Computed values

formula, symmetry, functional, result
Cu2 Mg1 Si1 Te4, I-42m, r2SCAN+rVV10, average electron effective mass 0.39 m₀
Ga1 Pd1 Ru2 Sc4, R-3m, r2SCAN meta-GGA, Pd quadrupolar coupling constant CQ (absolute value) 5.20 MHz; highest Pd NQR frequency 1.56 MHz; principal EFG component Vzz at the Ga site -0.31 ×10²¹ V/m²; Ga quadrupolar asymmetry parameter ηQ 0.00; Ga quadrupolar coupling constant CQ (absolute value) 1.29 MHz; highest Ga NQR frequency 0.645 MHz
BaCm2F8, C2/m, r2SCAN shifted to the HSE06 gap, lowest photon energy with direct absorption coefficient α_dir ≥ 1 μm⁻¹ 7.31 eV; calculated absorption onset relative to the band gap 0.15 eV; lowest photon energy with direct absorption coefficient α_dir ≥ 10 μm⁻¹ 7.65 eV; coefficient of direct absorption for 589 nm light 0.00 per μm; ideal solar cell efficiency for a 0.5 μm thick absorber with direct absorption only 0.0 %
Co1 O6 Ru1 Sr3, C2/c, r2SCAN+U, cobalt 3d occupation number per atom 7.2; centroid of the occupied Co 3d PDOS (E_VBM = 0) -4.00 eV; ruthenium 4d occupation number per atom 5.9; centroid of the occupied Ru 4d PDOS (E_VBM = 0) -3.70 eV; oxygen 2p occupation number per atom 5.2; centroid of the occupied O 2p PDOS (E_VBM = 0) -3.56 eV
G-phase Sc6Ni7Al16, -, r2SCAN meta-GGA, magnetic moment 0.07 Bohr magnetons per atom
Ba2GeTe3, C2/c, r2SCAN+rVV10, average volume per atom 38.7 Å^3/atom
C14H14IN3O2, P-1, r2SCAN+rVV10, first-neighbor distance r(C–H) 1.08 Å; nearest-neighbour spacing d(C–C) 1.21 Å; nearest-neighbour spacing d(N–N) 1.30 Å; first-neighbor distance r(C–N) 1.35 Å; first-neighbor distance r(C–O) 1.36 Å; first-neighbor distance r(C–I) 2.06 Å
La1 Mg3 Pt2, Immm, r2SCAN meta-GGA, DOS(EF) (with SOC) 0.41 per eV per atom; cohesive energy with SOC 3.97 eV per atom